DFT results

HSE12s predicts that HfPt3 [Pm-3m, no. 221] (in the CrPt3 lattice) has a B0 of 358 GPa.

DFT-PBEsol gives ordered PbS0.25Se0.5Te0.25 [Imma, no. 74] (Imma-type order, 62% pairs of dissimilar atoms) a B0 of 52 GPa.

SevenNet-0 (machine-learned potential) predicts that SrCd4Ge3 [P4/mmm, no. 123] has a B0 of 47 GPa.

DFT-r2SCAN predicts that Sc3CP [Cmcm] has a B0 of 113 GPa.